{"formula": "Au4 Ca1 Zn2", "sg": "I4/mmm", "case": "neutral point defect V_Zn", "xc": "r2SCAN meta-GGA", "change in net spin moment caused by a single vacancy [Bohr magnetons]": 0.00}
{"formula": "ZrGe", "sg": "Pnma", "case": "(110) surface", "xc": "r2SCAN meta-GGA", "remark": "on (110), next to Zr", "H2 dissociation barrier relative to the adsorbed molecule at the r2SCAN level [eV]": 0.18, "H2 dissociation TS energy (r2SCAN) [eV]": -0.17}
{"formula": "beta-CdP2", "xc": "HSE06 hybrid DFT", "valence band complexity factor Nv*K* from HSE06": 2.9, "mh* in the lightest direction (HSE06) [m₀]": 0.61, "largest principal hole effective mass (HSE06) [m₀]": 1.17, "smallest HSE06-calculated vertical energy distance from the hole band to the next band near the VB edge [eV]": 0.13, "assured hole Fermi surface complexity factor (HSE06)": 2.9, "assured DOS mass md* for holes from HSE06 [m₀]": 1.83}
{"formula": "Ba4 O18 Sb3 Sr2 Y3(11-1) slab", "sg": "P1", "xc": "r2SCAN meta-GGA", "surface energy per unit area [J m⁻²]": 1.1}
{"formula": "Sc3Ir5Si2", "sg": "P4/mbm", "case": "(111) surface", "xc": "r2SCAN+rVV10", "WF [eV]": 4.3}
{"formula": "Cu2 O11 Ta4", "sg": "C2/c", "case": "neutral point defect V_O, O-rich", "xc": "r2SCAN meta-GGA", "formation energy E_f [eV]": 4.8}
{"formula": "C2 Nb2 V1", "sg": "R-3m", "case": "no spin", "xc": "r2SCAN meta-GGA", "density [g cm⁻³]": 7.20, "cohesive energy [eV/atom]": 7.11, "DOS(EF) [per eV per atom]": 0.378}
{"formula": "Gd2 K1 Li1 Mo4 O16", "sg": "C2/c", "xc": "r2SCAN (on a learned potential's structures, which DFT didn't relax again where its forces were small, with any size correction from that potential's own relaxations)", "hydrogen interstitial migration energy for three-dimensional diffusion [eV]": 0.973}
{"formula": "SrAl2SiO3N2", "sg": "P212121", "xc": "r2SCAN meta-GGA", "ΔEf [eV/atom]": -2.6}
{"formula": "Sc6CdTe2", "sg": "P-62m", "case": "(21-30) surface", "xc": "r2SCAN+rVV10", "surface energy per unit area [J m⁻²]": 1.2}
{"formula": "Ni3In2S2 shandite", "xc": "r2SCAN meta-GGA", "magnetization M [Bohr magnetons per atom]": 0.0}
{"formula": "ZrTi2Co3", "sg": "P-3m1", "xc": "r2SCAN meta-GGA", "largest local moment [Bohr magnetons]": 1.45, "saturation magnetisation μ_0M_s [T]": 0.37, "absolute spin polarisation at the Fermi level [%]": 59, "energy of the lowest non-ferromagnetic order relative to the ferromagnetic state [meV per magnetic atom]": 23}